{"formula": "EuGaHg7P15", "sg": "Cm, no. 8", "xc": "r2SCAN+rVV10", "formation energy [eV atom⁻¹]": -0.05}
{"formula": "NaSr3Be3(BO3)3F4", "sg": "R3m", "case": "(11-23) surface", "xc": "DFT (r2SCAN)", "remark": "may be polar", "surface energy [J/m²]": 0.96}
{"formula": "Ni4ScSi", "sg": "Cmmm, no. 65", "case": "(001) slab, nonmagnetic calculation", "xc": "DFT-PBEsol", "surface energy [J/m²]": 2.28}
{"formula": "AlLuMgO4", "sg": "Pnma, no. 62", "xc": "DFT (r2SCAN)", "cell volume per atom [Å^3/atom]": 9.9}